DFT results

| Crystal | Symmetry | Case | Functional | Remark | Result |
|---|---|---|---|---|---|
| 3C-SiC | F-43m | Mg<sub>Si</sub>, N↑ − N↓ equivalent to 2 μB at q = 0 and 1 μB at q = -1 | r²SCAN | this method missed its lab check | transition level ε(0/-1) measured from the VBM 0.55 eV; transition level ε(0/-1) measured down from the CBM 1.18 eV |
| HfZrO<sub>4</sub> | P2<sub>1</sub> | Cd<sub>Zr</sub>, ordered alloy, elemental reference states for all atomic chemical potentials | rev-vdW-DF2 with HSE06 band edges | not checked against measurements | defect formation energy with E<sub>F</sub> halfway between the VBM and CBM 7.30 eV; defect charge state q (E<sub>F</sub> at midgap) -2 e |